UTiCl₆ in C2/m was studied in r2SCAN+U+rVV10 shifted to the HSE06 gap, where its theoretical onset–gap separation (E_onset − E_gap) equals 0.00 eV, its direct optical absorption onset E_onset at 10 μm⁻¹ equals 0.96 eV, its direct-transition absorption coefficient α(589 nm) equals 0.42 per μm and its ideal solar cell efficiency η (thickness L = 0.5 μm, direct absorption) equals 26.0 %. Within r2SCAN, TaMoPt₂ in I4/mmm is found to have an average QTAIM charge of Ta of 1.41 e, an average QTAIM charge of Mo of 0.57 e and an average QTAIM charge of Pt of -0.99 e.